First-principles data

Q: What does PET-OMat-S (machine-learned potential) give for IrRhSi2 (space group P21/m) (1 + 1 superlattice)?
A: The bulk modulus is 200 GPa.

Task: estimate the rev-vdW-DF2 result for ordered SnS0.5Se1.25Te0.25 (space group P3m1).
Answer: density of states within about 0.4 eV of the Fermi level 0.207 states/eV per atom

Q: What does OFR2 give for Al4Pt3Ni3Co2 (space group Pm) (1:1 superlattice) (remark: doubtful: it includes the strain energy of another functional's geometry)?
A: The energy of formation is -0.45 eV per atom.

Task: estimate the DFT (LDA) result for ordered CaMg2Se1.5S1.5 (space group P2/c) (2:2 superlattice).
Answer: hole mass (harmonic mean over directions) 0.439 m_e

Q: What does DFT (r2SCAN) give for Ba2Ga6SiGe (space group Aem2) (2 + 2 superlattice)?
A: The mean distance from Ge to its 5 nearest neighbours is 2.666 Å.

Task: estimate the optPBE-vdW result for CoRhPtW (space group Ama2) (1:1 superlattice) (remark: doubtful: it includes the strain energy of another functional's geometry).
Answer: energy of formation -0.18 eV per atom

Task: estimate the WC result for RhTa (space group Pmma).
Answer: calculated band gap 0.00 eV
Measurements on RhTa (phase not stated) find a band gap of 0 eV (a metal, no gap).

Task: estimate the HISS result for GaAlCoIr2FeMn2 (space group Pmm2) (1:1 superlattice) (remark: doubtful: the cells may differ in a second way, such as a distortion that only some of them made, so their differences needn't come from the stated change).
Answer: density of states within about 0.4 eV of the Fermi level 0.285 states/eV per atom and spin polarisation near the Fermi level -11.11 %

Task: estimate the DFT-PBEsol result for PtIrCe2Si2 (space group Imm2) (1:1 superlattice).
Answer: density of states within about 0.4 eV of the Fermi level 2.432 states/eV per atom

Task: estimate the SevenNet-0 (machine-learned potential) result for TiPt4 (space group R-3m).
Answer: shear modulus (Hill average) 24.02 GPa, Young's modulus (Hill average) 68.51 GPa, elastic constant C11 201.3 GPa, elastic constant C12 148.9 GPa, elastic constant C13 114.2 GPa and elastic constant C33 234.6 GPa

Task: estimate the DFT (r2SCAN) result for Cu4MoNbTi6 (space group Pmmm) (1:1 superlattice).
Answer: density of states within about 0.4 eV of the Fermi level 1.161 states/eV per atom

Q: What does DFT (LDA) give for TaAs2 (space group C2/m)?
A: The calculated band gap is 0.00 eV.

Q: What does DFT (r2SCAN) give for IrGe (space group Pnma)?
A: The reflectance at 589 nm is 43.97 %, the extinction coefficient at 589 nm is 2.180, the refractive index at 193 nm is 2.419 and the extinction coefficient at 193 nm is 2.539.

Task: estimate the hybrid DFT (HSE06) result for monoclinic BiBa2SbO6 (1:1 superlattice).
Answer: calculated band gap 2.82 eV

Task: estimate the DFT-PBEsol result for CuPdTe2Se2 (space group P2/m) (3:3 superlattice).
Answer: density of states within about 0.4 eV of the Fermi level 0.531 states/eV per atom

Task: estimate the DFT (r2SCAN) result for Nb2Te2Se (space group C2/m).
Answer: density of states within about 0.4 eV of the Fermi level 0.377 states/eV per atom

Q: What does MACE-MPA-0 (machine-learned potential) give for Ni6SnMn (space group P4/mmm) (1:1 superlattice)?
A: The shear modulus (Hill average) is 85.83 GPa, the Young's modulus (Hill average) is 222.0 GPa, the Poisson's ratio (Hill average) is 0.293, the longitudinal speed of sound in a polycrystal is 5.702 km/s, the transverse speed of sound in a polycrystal is 3.083 km/s and the elastic Debye temperature is 446.4 K.

Q: What does DFT (r2SCAN) give for AgAuAl2S4 (space group P3m1) (2 + 2 superlattice)?
A: The calculated band gap is 1.70 eV.

Task: estimate the DFT-PBEsol result for ordered In0.5Ga0.5P0.5As0.25Sb0.25 (space group C2) (3:3 superlattice).
Answer: energy of formation -0.19 eV per atom

Q: What does DFT-PBEsol give for BaSrCuO3 (space group Pmmm) (1 + 1 superlattice) (remark: doubtful)?
A: The net moment is 0.03 μB per atom.

Task: estimate the SG4 result for Cu3Si (tricopper silicide) (space group Pmmn) (remark: doubtful: it includes the strain energy of another functional's geometry).
Answer: energy of formation -0.15 eV per atom
When Cu3Si (phase not stated) is measured, the formation enthalpy is -13.6 kJ/mol.

Task: estimate the DFT (LDA) result for CdHgAs2P2 (space group C222) (2 + 2 superlattice).
Answer: density of states within about 0.4 eV of the Fermi level 0.088 states/eV per atom

Q: What does PBE0 give for Ga2AuAgS4 (space group I-4) (1:1 superlattice)?
A: The calculated band gap is 2.11 eV.

Q: What does hybrid DFT (HSE06) give for Hf6CN (space group P312) (remark: doubtful: it includes the strain energy of another functional's geometry)?
A: The energy of formation is -0.78 eV per atom.

Q: What does DFT-PBEsol give for PtPdNi2Si2 (space group P21/m) (2:2 superlattice)?
A: The energy of formation is -0.72 eV per atom.

Q: What does HISS give for huebnerite manganese tungstate (remark: not the ground state)?
A: The calculated band gap is 3.79 eV.

Q: What does optB86b-vdW give for Cr6CuPt (space group Pm-3) (1 + 1 superlattice) (remark: doubtful: it includes the strain energy of another functional's geometry)?
A: The energy of formation is 0.10 eV per atom.

Task: estimate the PET-MAD-S 1.6 (machine-learned potential) result for MoAs (molybdenum monoarsenide) (space group I41md).
Answer: bulk modulus 168 GPa

Q: What does DFT (r2SCAN) give for GaHg2CuSe4 (space group I-42m)?
A: The lattice constant a is 5.833 Å, the lattice constant c is 12.00 Å, the density is 6.916 g/cm³, the mean distance to the nearest neighbour is 2.493 Å and the mean distance from Se to its 4 nearest neighbours is 2.555 Å.

Q: What does HISS give for ZrTaSiGe3 (space group Pmm2) (1 + 1 superlattice)?
A: The calculated band gap is 0.00 eV.

Task: estimate the PET-OMat-S (machine-learned potential) result for Zn2Si (space group Fm-3m).
Answer: volume 17.2 Å³ per atom

Task: estimate the PET-OMAD-S (machine-learned potential) result for PbCsAs (space group R3m).
Answer: volume 36.4 Å³ per atom